{"compound": "hydroxylated α-Al2O3(0001), with 15.3 bridging OH per nm²", "system": "adsorbed product of the step O-H* + AlH3(NEtMe2) → O-AlH2(NEtMe2)* + H2, coverage 0.73 per nm²", "method": "r2SCAN on r2SCAN+rVV10 geometries", "remark": "the product may have lower forms", "shift of the vacuum level by the adsorbate (relative to the adsorbate-free surface) [eV]": -0.01}
{"compound": "β-Si3N4(0001):F,NH (6.0 and 6.0 nm⁻²)", "system": "intact adsorbed HfCl4, coverage 0.67 per nm²", "method": "r2SCAN on r2SCAN+rVV10 geometries", "shift of the vacuum level by the adsorbate (relative to the adsorbate-free surface) [eV]": 0.44}
{"compound": "surface-hydroxylated m-HfO2(-111) (2.3 OH_t and 2.3 OH_br per nm²)", "system": "reacted SF4 (split into F3S (on O) and F (on Hf)), coverage 0.76 per nm²", "method": "r2SCAN on r2SCAN+rVV10 geometries", "remark": "other products may be lower", "shift of the vacuum level by the adsorbate (relative to the adsorbate-free surface) [eV]": 0.52}
{"compound": "OH-terminated amorphous Ta2O5 (4.7 OH nm⁻²)", "system": "intact adsorbed MeOH, coverage 0.79 per nm²", "method": "r2SCAN on r2SCAN+rVV10 geometries", "remark": "one small patch, and a learned potential made the glass; the surface is metastable, as it has a lower form", "shift of the vacuum level by the adsorbate (relative to the adsorbate-free surface) [eV]": -0.14}
{"compound": "hydroxylated (0001) slab of wurtzite ZnO (bridging OH: 5.6 nm⁻²)", "system": "reacted SiH2Cl2 (split into ClH2Si (on O) and Cl (on Zn)), coverage 0.92 per nm²", "method": "r2SCAN on r2SCAN+rVV10 geometries", "remark": "the slab has an unscreened polarization field; other products may be lower", "shift of the vacuum level by the adsorbate (relative to the adsorbate-free surface) [eV]": 1.56}
{"compound": "GaN(0001) with H2O adsorbed on a quarter of the first-layer Ga atoms and OH on all the others", "system": "reacted SiMe3(NMe2) (turned into C5H16NSi (with H from the slab, with no bond to the surface)), coverage 0.95 per nm²", "method": "r2SCAN on r2SCAN+rVV10 geometries", "remark": "the slab has an unscreened polarization field; the surface is metastable, as it has a lower form; other products may be lower", "shift of the vacuum level by the adsorbate (relative to the adsorbate-free surface) [eV]": -1.55}
{"compound": "bare Ge(100) in the p(2×2) buckled-dimer reconstruction", "system": "reacted Ta(NMe2)5 (split into C8H24N4Ta (on Ge) and C2H6N (on Ge)), coverage 0.78 per nm²", "method": "r2SCAN on r2SCAN+rVV10 geometries", "remark": "other products may be lower", "shift of the vacuum level by the adsorbate (relative to the adsorbate-free surface) [eV]": -1.37}
{"compound": "OH-terminated m-ZrO2(-111) (4.5 bridging OH nm⁻²)", "system": "intact adsorbed Ru(EtCp)2, coverage 0.75 per nm²", "method": "r2SCAN on r2SCAN+rVV10 geometries", "shift of the vacuum level by the adsorbate (relative to the adsorbate-free surface) [eV]": -0.28}
{"compound": "α-cristobalite SiO2(101) surface with 2.4 OSi(CH3)3 and 2.4 OH groups per nm²", "system": "reacted COS (turned into C2H3OS (with CH3 from the slab, on Si)), coverage 0.61 per nm²", "method": "r2SCAN on r2SCAN+rVV10 geometries", "remark": "one of several forms of this termination; other products may be lower", "shift of the vacuum level by the adsorbate (relative to the adsorbate-free surface) [eV]": 0.31}
{"compound": "hydroxylated (001) face of anatase-phase TiO2 bearing 4.7 terminal OH groups per square nanometer", "system": "intact adsorbed trimethyl(pyrrolidino)silane, coverage 0.78 per nm²", "method": "r2SCAN on r2SCAN+rVV10 geometries", "remark": "the real surface's full reconstruction is left out; at best metastable, as a reacted form is lower", "shift of the vacuum level by the adsorbate (relative to the adsorbate-free surface) [eV]": -0.71}
{"compound": "adsorbate-free Si(111) (2×2) surface with adatoms and rest atoms", "system": "reacted HF (split into F (on Si) and H (on Si)), coverage 0.65 per nm²", "method": "r2SCAN on r2SCAN+rVV10 geometries", "remark": "the real surface's full reconstruction is left out; other products may be lower", "shift of the vacuum level by the adsorbate (relative to the adsorbate-free surface) [eV]": 0.08}
{"compound": "bare GaAs (110) substrate", "system": "reacted SiHCl3 (split into Cl2HSi (on As) and Cl (on Ga)), coverage 0.74 per nm²", "method": "r2SCAN on r2SCAN+rVV10 geometries", "remark": "other products may be lower", "shift of the vacuum level by the adsorbate (relative to the adsorbate-free surface) [eV]": 0.28}
{"compound": "bare In0.5Ga0.5As (110) substrate", "system": "intact adsorbed EtSH, coverage 0.69 per nm²", "method": "r2SCAN on r2SCAN+rVV10 geometries", "remark": "the alloy is an ordered stand-in", "shift of the vacuum level by the adsorbate (relative to the adsorbate-free surface) [eV]": -0.50}
{"compound": "bare rutile SnO2(110)", "system": "reacted SiMe3Cl (split into C3H9Si (on O) and Cl (on Sn)), coverage 0.78 per nm²", "method": "r2SCAN on r2SCAN+rVV10 geometries", "remark": "other products may be lower", "shift of the vacuum level by the adsorbate (relative to the adsorbate-free surface) [eV]": -0.51}
{"compound": "AlN(10-10) with one NH2 on each surface Al atom and one H on each surface N atom", "system": "adsorbed product of the step N-H* + Sn(NMe2)4 → N-Sn(NMe2)3* + HNMe2, coverage 1.08 per nm²", "method": "r2SCAN on r2SCAN+rVV10 geometries", "remark": "the product may have lower forms", "shift of the vacuum level by the adsorbate (relative to the adsorbate-free surface) [eV]": 0.75}